Crystal & System & Method & Remark & Result \\
\hline
amorphous gallium zinc oxide with an atomic Ga:Zn ratio of 5:1 & Ga atom (bonded to 4 O; to 5 O without the defect; 3.45 Å from the defect) at interstitial H (charge +1; as a hydroxyl; nearest metals Ga at 2.3 Å, Zn at 2.4 Å, Zn at 2.8 Å, Ga at 3.0 Å and Ga at 3.3 Å) & DFT-r2SCAN & such values missed their lab check; a learned potential made the glass & ⁷¹Ga C_Q 31.1 MHz; η$_Q$ 0.63 \\
amorphous indium gallium oxide with an atomic In:Ga ratio of 1:5 & Ga atom (with a share of the trapped electrons; neighbours O at 1.93, 1.97 and 2.00 Å; nearest metal Ga at 3.08 Å; 2.16 Å from the defect) at interstitial H (charge -1; as a hydroxyl; nearest metals Ga at 2.2 Å, Ga at 2.3 Å, In at 2.7 Å, Ga at 3.3 Å and Ga at 3.6 Å) & DFT-r2SCAN & such values missed their lab check; a learned potential made the glass; the structure isn't a minimum in HSE06; it may ionize in a larger cell; metals trap two of the electrons, and in HSE06 such forms are almost never as stable as charge +1 & ⁷¹Ga C_Q -23.0 MHz; η$_Q$ 0.52 \\
amorphous gallium zinc oxide with an atomic Ga:Zn ratio of 1:1 & Ga atom (bonded to 4 O and 1 H; to 5 O without the defect; 2.02 Å from the defect) at an O vacancy holding one H (charge +1; as H on metal; the missing O was bonded to 1 Ga and 3 Zn; nearest metals Zn at 1.9 Å, Zn at 1.9 Å, Ga at 2.0 Å, Zn at 2.4 Å and Zn at 3.7 Å) & LAK on r²SCAN geometries & such values missed their lab check; a learned potential made the glass & ⁷¹Ga C_Q 28.8 MHz \\
amorphous gallium zinc oxide with an atomic Ga:Zn ratio of 2:1 & Ga atom (bonded to 4 O; 2.66 Å from the defect) at an O vacancy with one H 2.0 Å away (charge -1; as H on metal; the missing O was bonded to 2 Ga and 2 Zn; the metals nearest to the vacant site are Ga at 1.5 Å, Zn at 1.6 Å, Ga at 2.0 Å, Zn at 2.7 Å and Zn at 2.8 Å) & DFT-r2SCAN & such values missed their lab check; a learned potential made the glass; metals trap two of the electrons; the sign means little, as η is near 1 & ⁷¹Ga C_Q -11.9 MHz; η$_Q$ 0.92 \\
amorphous indium gallium oxide with an atomic In:Ga ratio of 1:2 & Ga atom (neighbours O at 1.83, 1.83 and 1.84 Å; H at 1.68 Å; nearest metal Ga at 3.00 Å; 1.68 Å from the defect) at an O vacancy holding two H (charge +2; as one H on metal and a hydroxyl; the missing O was bonded to 3 Ga; nearest metals Ga at 2.0 Å, Ga at 2.1 Å, Ga at 2.3 Å, Ga at 2.8 Å and Ga at 3.1 Å) & DFT-r2SCAN & such values missed their lab check; a learned potential made the glass & ⁷¹Ga C_Q -12.5 MHz; η$_Q$ 0.79 \\
amorphous gallium zinc oxide with an atomic Ga:Zn ratio of 1:2 & Ga atom (bonded to 4 O; 3.89 Å from the defect) at interstitial H (charge +1; as a hydroxyl; nearest metals Ga at 2.3 Å, Zn at 2.4 Å, Ga at 2.4 Å, Ga at 2.6 Å and Zn at 2.7 Å) & HSE06 on r²SCAN geometries & such values missed their lab check; a learned potential made the glass & ⁷¹Ga C_Q 15.7 MHz \\
In-Ga-Zn oxide (amorphous, 1:4:1 metal atomic ratio) & Ga atom (bonded to 5 O at 1.88 to 1.98 Å), pristine, quenched model 4 & LAK on r²SCAN geometries & such values missed their lab check; a learned potential made the glass; the sign means little, as η is near 1 & ⁷¹Ga C_Q -14.8 MHz \\
amorphous Ga$_2$O$_3$ & Ga atom (bonded to 5 O; 3.37 Å from the defect) at interstitial H (charge -1; as a hydroxyl; nearest metals Ga at 2.5 Å, Ga at 2.6 Å, Ga at 3.1 Å, Ga at 3.1 Å and Ga at 3.2 Å) & DFT-r2SCAN & such values missed their lab check; a learned potential made the glass; metals trap two of the electrons; includes a lasting rearrangement of the glass & ⁷¹Ga C_Q -9.2 MHz; η$_Q$ 0.44 \\
In-Ga-Zn oxide (amorphous, 3:2:1 metal atomic ratio) & Ga atom (bonded to 4 O; 2.57 Å from the defect) at interstitial H (charge -1; as a hydroxyl; nearest metals In at 2.6 Å, Ga at 2.6 Å, In at 2.6 Å, In at 2.6 Å and Ga at 2.9 Å) & LAK on r²SCAN geometries & such values missed their lab check; a learned potential made the glass; it may ionize in a larger cell; metals trap two of the electrons, and in HSE06 such forms are almost never as stable as charge +1 & ⁷¹Ga C_Q 5.8 MHz \\
In-Ga-Zn oxide (amorphous, 5:1:6 metal atomic ratio) & Ga atom (bonded to 4 O; 3.14 Å from the defect) at interstitial H (charge -1; as H on metal; nearest metals In at 1.8 Å, Ga at 2.2 Å, Zn at 2.6 Å, Zn at 2.7 Å and Ga at 2.9 Å) & LAK on r²SCAN geometries & such values missed their lab check; a learned potential made the glass; usually not the lowest form at this charge; the sign means little, as η is near 1 & ⁷¹Ga C_Q 22.8 MHz \\